Simulation summary

The (100) surface of SiGe in Pmma (5.9 Å film, hydrogen-capped) was studied in DFT-PBE, where its surface energy referenced to the bulk and molecular H$_{2}$ equals 0.229 J/m². Within DFT (LDA), the 4H-germanium (0001) surface (6.7 Å film, hydrogen-capped) is found to have a surface energy referenced to the bulk and molecular H$_{2}$ of 0.142 J/m². Within PET-OMat-S (machine-learned potential), the 3C-carborundum (110) surface in F$\bar{4}$3m, #216 (7.7 Å film, hydrogen-capped) is found to have a surface energy referenced to the bulk and molecular H$_{2}$ of -0.200 J/m². Within DFT-PBE, the c-elemental silicon (110) surface (17.4 Å film, hydrogen-capped) is found to have a surface energy referenced to the bulk and molecular H$_{2}$ of 0.144 J/m².